Q: What does r²SCAN+rVV10 give for a freestanding HfO₂ membrane with (001) faces and 4 cation layers, derived from the antipolar orthorhombic Pbca polymorph (indices based on a 10.0 × 5.2 × 5.0 Å unit cell, bare surfaces) (remark: not checked against measurements)?
A: The average bond distance in metal layer 1 counting inward from the surface (mean of top and bottom) is 2.060 Å and the average bond distance in metal layer 2 counting inward from the surface (mean of top and bottom) is 2.130 Å.

Task: estimate the r²SCAN+rVV10 result for an unsupported 7-cation-layer Hf₀.₅Zr₀.₅O₂ (010) slab cleaved from the monoclinic P21/c phase (alternating Hf and Zr planes, bare surfaces) (remark: not checked against measurements).
Answer: average bond distance in metal layer 1 counting inward from the surface (mean of top and bottom) 2.084 Å, average bond distance in metal layer 2 counting inward from the surface (mean of top and bottom) 2.136 Å, average bond distance in metal layer 3 counting inward from the surface (mean of top and bottom) 2.130 Å and average bond distance in metal layer 4 counting inward from the surface (mean of top and bottom) 2.134 Å

Q: What does r²SCAN+rVV10 give for a free-standing (100) slab of polar orthorhombic (Pca21) ZrO₂ with 6 cation layers (polar axis along c, 2 H₂O adsorbed on each surface per 26 Å² cell) (remark: not checked against measurements)?
A: The average bond distance in metal layer 1 counting inward from the surface (mean of top and bottom) is 2.141 Å, the average bond distance in metal layer 2 counting inward from the surface (mean of top and bottom) is 2.144 Å and the average bond distance in metal layer 3 counting inward from the surface (mean of top and bottom) is 2.145 Å.